First-principles data

crystal; space group; case; experiment; method; remark; result
In6BAs7; R3m; -; -; PBEsol+D3; -; V/N 26.2 A^3/atom
NbTaAlYO8; P2; on the lattice of YScTaNbO8; -; HSEsol; -; calculated lowest direct bandgap 4.871 eV
Fe2Ni; I4/mmm; started as I4/mmm; -; r2SCAN; -; E_form -0.05 eV/atom
beta-Zr2N2S; -; -; -; PBE; -; calculated lowest direct bandgap 1.617 eV
ScLuSi2Se7; C2; at 8 GPa; -; r2SCAN; -; hole effective mass (harmonic mean over directions) 0.370 m0
Cu2PbBaO4; Amm2; -; -; revTPSS; -; calculated VBM–CBM gap 0.00 eV
PbSnBr2I2; Pm; +0.8% biaxial strain in the (001) plane; -; rev-vdW-DF2; -; V/N 38.5 A^3/atom
Cu2FeWSb2; P4mm; +3% uniaxial strain along [110]; -; PBE; doubtful: the average over energy may be far from the value at the Fermi level itself, and can even change the other way; electronic density of states near the Fermi level (within about 0.4 eV) 0.702 states/eV per atom
galena (lead sulfide); Fm-3m; +2.4% uniaxial strain along [001], other dimensions held; unstrained PbS (Fm-3m): electron mass 0.1 m_e; PW91; -; me* 0.16 m0
cuprous oxide; Pn-3m; +0.75% biaxial strain in the (001) plane; -; PBEsol; -; "E_strain 0.174 meV per atom; mean in-plane stress (negative in compression) 0.317 GPa"
hunchunite (PbAu2); -; -; -; MACE-MPA-0 (machine-learned potential); without LO-TO splitting; highest phonon wavenumber at q = 0 (without LO–TO splitting) 149 1/cm
Ga3ScO6; Cm; -; -; PBEsol; -; "volumetric mass density 5.491 g/cm3; ⟨dNN⟩ 1.922 Å; cell parameter a 11.14 Å; lattice parameter b 3.053 Å; unit cell dimension c 6.470 Å; conventional unit cell angle β 105.8 deg"